Calculated properties

| Crystal | Symmetry | Case | lab value | Functional | Remark | Result |
|---|---|---|---|---|---|---|
| L12 FePt3 | Pm-3m | - | ordered moment 3.3 μB (Cu3Au type, for Fe, 0 K, saturation moment) | HSE | not the ground state | electronic DOS in a window of about ±0.2 eV centered on the Fermi energy 0.335 states/eV per atom; spin polarisation near the Fermi level -22.17 %; maximum local spin moment 3.851 μB |
| Sc2SbSe | R-3m | - | - | WC | - | electronic DOS in a window of about ±0.2 eV centered on the Fermi energy 0.482 states/eV per atom; Fermi-surface average of vF 4.836 10⁵ m/s |
| Pt2Ag5 | C2/m | - | - | AM05 | - | electronic DOS in a window of about ±0.2 eV centered on the Fermi energy 0.339 states/eV per atom |
| NbTa3Si2 | Fmm2 | - | - | GGA-PBEsol | - | electronic DOS in a window of about ±0.2 eV centered on the Fermi energy 0.591 states/eV per atom; Hill-averaged shear modulus GH 114.7 GPa; isotropic Young's modulus in the Voigt–Reuss–Hill (VRH) scheme 293.4 GPa; bulk resistivity × MFP, directional mean 18.64 10⁻¹⁶ Ω m²; VRH Poisson's ratio 0.280; longitudinal wave speed cL in a polycrystal 5.571 km/s |
| Y3PtAl3Si2 | P-62m | - | - | r²SCAN | - | electronic DOS in a window of about ±0.2 eV centered on the Fermi energy 0.369 states/eV per atom |
| PtRh2Cu | Cmmm | - | - | r²SCAN | - | electronic DOS in a window of about ±0.2 eV centered on the Fermi energy 1.466 states/eV per atom; Fermi-surface average of vF 3.192 10⁵ m/s |
| Zr2AgGa | P4/mmm | - | - | LDA | - | electronic DOS in a window of about ±0.2 eV centered on the Fermi energy 0.811 states/eV per atom; Fermi-surface average of vF 4.117 10⁵ m/s |
| ZrTaN | P4/nmm | - | - | r²SCAN | - | electronic DOS in a window of about ±0.2 eV centered on the Fermi energy 0.442 states/eV per atom; unscreened plasma energy averaged over polarisation directions 5.289 eV; in-plane Drude plasma frequency 5.601 eV; c-axis unscreened plasma energy 4.600 eV; bulk resistivity × MFP, directional mean 11.30 10⁻¹⁶ Ω m²; ab-plane ρ × λ 10.15 10⁻¹⁶ Ω m² |
| W3Rh5 | Amm2 | at 4.5 GPa | - | v2-sregTM | - | electronic DOS in a window of about ±0.2 eV centered on the Fermi energy 0.785 states/eV per atom |
| Rh2In3 | P-3m1 | uniaxial strain ∥ [0001]: -2.4%, transverse dimensions constant | - | HISS | - | electronic DOS in a window of about ±0.2 eV centered on the Fermi energy 0.494 states/eV per atom; elastic strain energy 8.910 meV/atom; stress along the uniaxial loading direction (positive for tension) -6.462 GPa |
| PbSiGe2 | C2/m | +3% uniaxial strain along [010] | - | SCAN | - | electronic DOS in a window of about ±0.2 eV centered on the Fermi energy 0.058 states/eV per atom |
| BaAuZn2Si | I4mm | - | - | GGA-PBEsol | - | electronic DOS in a window of about ±0.2 eV centered on the Fermi energy 0.369 states/eV per atom; Hill-averaged shear modulus GH 34.26 GPa; isotropic Young's modulus in the Voigt–Reuss–Hill (VRH) scheme 88.91 GPa; elastic tensor component C11 122.3 GPa; elastic tensor component C12 34.14 GPa; elastic tensor component C13 60.30 GPa |
| SrYIr4 | F-43m | keeping the CaYIr4 lattice | - | LDA | - | electronic DOS in a window of about ±0.2 eV centered on the Fermi energy 0.917 states/eV per atom |
| Ca2Co3Au | R-3m | +1% equibiaxial strain in (10-10) | - | r2SCAN+rVV10 | - | electronic DOS in a window of about ±0.2 eV centered on the Fermi energy 0.594 states/eV per atom; spin polarisation near the Fermi level -59.03 %; maximum local spin moment 1.699 μB |
| YTa2Si2C | P4/mmm | keeping the YMo2Si2C lattice | - | PBEsol+SOC | - | electronic DOS in a window of about ±0.2 eV centered on the Fermi energy 0.418 states/eV per atom |
| NbAu5 | Cmmm | - | - | GGA-PBEsol | doubtful: the average over energy may be far from the value at the Fermi level itself, and can even change the other way | electronic DOS in a window of about ±0.2 eV centered on the Fermi energy 0.868 states/eV per atom |